DFT results

crystal, system, functional, remark, "elastic dipole P at charge -1, Fermi level at the valence band maximum, with P_ij = P δ_ij (positive for expansion of the host) [eV]"
rock-salt magnesia, "interstitial hydrogen (H_i), energetically preferred configuration in each charge state", DD-r2SCAN, not checked against measurements, 12.4